Compound  Symmetry  Case  Functional  Result
RhAl  Pm-3m  free-standing 0.77 nm thick (111) film, 9 atomic layers, both faces Al-terminated, 300 K, current along [10-1], by projection on atomic spheres  r²SCAN  share of the ballistic conductance (layer 1 from the top, Al) 5.0 %; share of the ballistic conductance (layer 2 from the top, Rh) 22.5 %; share of the ballistic conductance (layer 3 from the top, Al) 2.8 %; share of the ballistic conductance (layer 4 from the top, Rh) 18.8 %; share of the ballistic conductance (layer 5 from the top, Al) 1.9 %
Al₂Cu  I4/mcm  free-standing 1.84 nm thick (110) film, [001] transport at 300 K, 17-atomic-layer slab with two Al-terminated surfaces, each cleaved 1.35 Å above the underlying Al layer, top side carrying an ordered F adlayer of 4.9 × 10¹⁴ atoms/cm², from projections onto atom-centered spheres  r²SCAN  share of the ballistic conductance (on the adsorbed F) 0.7 %; share of the ballistic conductance (layer 1 from the top, Al) 3.6 %; share of the ballistic conductance (layer 2 from the top, Al) 2.1 %; share of the ballistic conductance (layer 3 from the top, Cu) 11.4 %; share of the ballistic conductance (layer 4 from the top, Al) 2.2 %; share of the ballistic conductance (layer 5 from the top, Al) 5.6 %